Compound  System  Theory  Remark  Result
amorphous In-Zn oxide (In:Zn = 1:5)  Zn atom (bonded to 4 O at 1.94 to 2.01 Å), defect-free, quenched sample 4  HSE06 on r2SCAN geometries  such values missed their lab check; a learned potential made the glass  ⁶⁷Zn quadrupole coupling C_Q (eQV_zz/h) 22.1 MHz
amorphous Ga-Zn-O with Ga:Zn = 1:2  Zn atom (bonded to 4 O; 2.95 Å from the defect) at an O vacancy (charge +2; the missing O was bonded to 1 Ga and 2 Zn; nearest metals Zn at 2.1 Å, Zn at 2.1 Å, Ga at 2.5 Å, Zn at 2.9 Å and Zn at 3.3 Å)  r²SCAN  such values missed their lab check; a learned potential made the glass; includes a lasting rearrangement of the glass  ⁶⁷Zn quadrupole coupling C_Q (eQV_zz/h) 20.6 MHz; asymmetry ηQ of the quadrupole coupling tensor 0.51
amorphous multicomponent oxide with In, Ga and Zn cations in a mole ratio of 1:3:6  Zn atom (bonded to 4 O; 2.96 Å from the defect) at interstitial H (charge -1; as a hydroxyl; nearest metals Ga at 2.3 Å, Zn at 2.3 Å, Zn at 2.6 Å, Zn at 2.7 Å and Zn at 2.8 Å)  r²SCAN  such values missed their lab check; a learned potential made the glass; metals trap two of the electrons, and in HSE06 such forms are almost never as stable as charge +1; the sign means little, as η is near 1  ⁶⁷Zn quadrupole coupling C_Q (eQV_zz/h) -14.7 MHz; asymmetry ηQ of the quadrupole coupling tensor 0.94
amorphous Ga-Zn oxide (Ga:Zn = 1:5)  Zn atom (bonded to 4 O; 2.51 Å from the defect) at interstitial H (charge +1; as a hydroxyl; nearest metals Zn at 2.3 Å, Zn at 2.5 Å, Zn at 2.5 Å, Zn at 2.6 Å and Zn at 2.7 Å)  r²SCAN  such values missed their lab check; a learned potential made the glass  ⁶⁷Zn quadrupole coupling C_Q (eQV_zz/h) 11.3 MHz; asymmetry ηQ of the quadrupole coupling tensor 0.65
amorphous In-Zn-O with In:Zn = 1:2  Zn atom (bonded to 4 O at 1.92 to 2.02 Å), no defects, quench #7  HSE06 on r2SCAN geometries  such values missed their lab check; a learned potential made the glass  ⁶⁷Zn quadrupole coupling C_Q (eQV_zz/h) -14.7 MHz
amorphous Ga-Zn oxide (Ga:Zn = 1:1)  Zn atom (bonded to 4 O and 1 H; to 4 O without the defect; 1.77 Å from the defect) at an O vacancy with one H 2.5 Å away (charge -1; as H on metal; the missing O was bonded to 1 Ga and 2 Zn; the metals nearest to the vacant site are Ga at 1.6 Å, Zn at 1.7 Å, Zn at 2.2 Å, Ga at 2.9 Å and Ga at 3.3 Å)  LAK on r2SCAN geometries  such values missed their lab check; a learned potential made the glass; metals trap two of the electrons  ⁶⁷Zn quadrupole coupling C_Q (eQV_zz/h) 7.3 MHz